1. RhO(OH) (rhodium(III) oxide hydroxide) [No. 31]: r2SCAN (remark: without LO-TO splitting) highest zone-center phonon 2000 cm-1
2. Bi2GeTe4 [No. 166]: HSE06 + spin-orbit coupling undoped Seebeck coefficient (300 K) -28 μV/K, undoped Seebeck coefficient (600 K) 44 μV/K, undoped Seebeck coefficient (900 K) 59 μV/K